Crystal & Symmetry & Case & Method & Remark & Formation energy [eV per atom] \\
\hline
Sn2PtS5Se & Cm & - & vdW-DF-C09 & doubtful: it includes the strain energy of another functional's geometry & -0.54 \\
Mg2CdZnSe4 & P3m1 & - & DFT-PBEsol & - & -0.90 \\
Sr6MgAg & No. 139 & - & DFT-PBEsol & - & -0.05 \\
Sc4Ga2O & No. 139 & - & DFT-r2SCAN & - & -1.37 \\
Sc5AsSe5 & No. 12 & - & DFT-HSE06 & doubtful: it includes the strain energy of another functional's geometry & -1.87 \\
ZrSe2 & No. 12 & - & DFT-PBEsol & - & -1.30 \\
NbF4 & No. 139 & 2D sheet, 1L & r2SCAN+rVV10 & - & -3.10 \\
RbAg3Se2 & No. 12 & - & DFT-HSE06 & - & -0.53 \\
MnFePt2Ni8 & No. 12 & - & DFT-r2SCAN & - & -0.18 \\
Sn5Si6Ge & No. 1 & - & MACE-MPA-0 (machine-learned potential) & - & 0.24 \\
Ta3C2N & Ama2 & - & OFR2 & doubtful: it includes the strain energy of another functional's geometry & -0.65 \\
Rb3NbSeSTe2 & No. 8 & - & MS1 & - & -1.07 \\